Simulation summary

We ran BEEF-vdW on Sr2CrNbO6 (space group C2/m) (remark: not the ground state) and found that its maximum atom-resolved spin moment is 2.673 μ_B.